crystal & system & functional & remark & result \\
\hline
amorphous mixed oxide of indium, gallium and zinc in the atomic proportions 2:3:1 & O atom (neighbours Zn at 1.98 Å (which has 4 O), Ga at 2.04 Å (5 O), In at 2.12 Å (5 O), In at 2.25 Å (6 O); 5.03 Å from the defect) at an O vacancy holding one H (charge 0; as H on metal; the missing O was bonded to 1 In and 2 Ga; nearest metals Ga at 1.7 Å, In at 2.2 Å, Ga at 2.4 Å, Ga at 3.4 Å and Ga at 3.8 Å) & HSE06 on r2SCAN geometries & a learned potential made the glass; this form is never the stable one in HSE06 & net s spin on the atom (in its PAW sphere) 0.009 electrons; net p spin on the atom (in its PAW sphere) 0.069 electrons \\
amorphous Ga₂O₃ (a-Ga₂O₃) & Ga atom (neighbours O at 1.86, 1.86, 1.97 and 2.01 Å; nearest metal Ga at 2.66 Å; 1.8 Å from the defect) at an O vacancy with one H 3.0 Å away (charge 0; as H on metal; the missing O was bonded to 3 Ga; the metals nearest to the vacant site are Ga at 1.2 Å, Ga at 1.8 Å, Ga at 2.5 Å, Ga at 3.1 Å and Ga at 3.2 Å) & HSE06 on r2SCAN geometries & a learned potential made the glass; this form is never the stable one in HSE06 & net s spin on the atom (in its PAW sphere) 0.022 electrons; net p spin on the atom (in its PAW sphere) 0.033 electrons; net d spin on the atom (in its PAW sphere) 0.022 electrons \\
amorphous InGaZnO4 of low density (5.24 g/cm³) & O atom (neighbours Zn at 2.06 Å (which has 4 O), In at 2.16 Å (5 O), In at 2.21 Å (3 O), In at 2.22 Å (5 O); 3.08 Å from the defect) at an O vacancy holding one H (charge 0; as H on metal; the missing O was bonded to 2 In and 1 Ga; nearest metals Ga at 1.9 Å, In at 2.3 Å, In at 2.4 Å, In at 2.9 Å and Ga at 3.2 Å) & HSE06 on r2SCAN geometries & a learned potential made the glass; this form is never the stable one in HSE06 & net s spin on the atom (in its PAW sphere) 0.015 electrons; net p spin on the atom (in its PAW sphere) 0.075 electrons \\
indium zinc oxide (amorphous, 2 In per 1 Zn) & In atom (neighbours O at 2.09, 2.16 and 2.18 Å; H at 1.87 Å; nearest metal In at 3.26 Å; 1.87 Å from the defect) at an O vacancy with one H 3.3 Å away (charge 0; as H on metal; the missing O was bonded to 1 In and 2 Zn; the metals nearest to the vacant site are In at 2.0 Å, In at 2.0 Å, In at 2.6 Å, In at 2.7 Å and In at 3.8 Å) & r2SCAN & a learned potential made the glass; it may ionize in a larger cell; this form is never the stable one in HSE06 & net s spin on the atom (in its PAW sphere) 0.042 electrons; net p spin on the atom (in its PAW sphere) 0.038 electrons; net d spin on the atom (in its PAW sphere) 0.010 electrons \\
gallium zinc oxide (amorphous, 1 Ga per 2 Zn) & O atom (neighbours Ga at 1.82 Å (which has 3 O), Zn at 1.92 Å (4 O), Zn at 1.96 Å (4 O); 3.38 Å from the defect) at an O vacancy holding one H (charge 0; as H on metal; the missing O was bonded to 1 Ga and 2 Zn; nearest metals Zn at 1.7 Å, Ga at 1.9 Å, Zn at 2.3 Å, Zn at 3.2 Å and Zn at 3.4 Å) & r2SCAN & a learned potential made the glass; it may ionize in a larger cell; this form is never the stable one in HSE06 & net s spin on the atom (in its PAW sphere) 0.006 electrons; net p spin on the atom (in its PAW sphere) 0.063 electrons \\
amorphous mixed oxide of indium, gallium and zinc in the atomic proportions 1:1:2 & H atom (neighbours Zn at 1.61 Å (which has 3 O), Zn at 2.21 Å (4 O), In at 2.34 Å (6 O); nearest O at 2.34 and 2.52 Å) at an O vacancy with one H 4.3 Å away (charge 0; as H on metal; the missing O was bonded to 2 In and 2 Zn; the metals nearest to the vacant site are Zn at 1.9 Å, In at 2.1 Å, Zn at 2.2 Å, Zn at 2.6 Å and Zn at 3.2 Å) & LAK on r2SCAN geometries & a learned potential made the glass; it may ionize in a larger cell; this form is never the stable one in HSE06 & net s spin on the atom (in its PAW sphere) 0.007 electrons \\